Calculated properties

Crystal	Case	Functional	Remark	Maximum recoil energy of any O target atom [eV]	Maximum recoil energy of any Si target atom [eV]	Maximum recoil energy of any F target atom [eV]
rearranged form of amorphous SiO2 with F	one impact of a neutral 25 eV Ar atom, incident along the normal, on a line that passes 0.56 Å from F 1.4 Å below the top and 0.92 Å from Si 2.3 Å below the top, slab at 0 K	r2SCAN molecular dynamics	the total energy wasn't well conserved; one trajectory, not a mean; a learned potential made the glass	8.51	1.68	14.96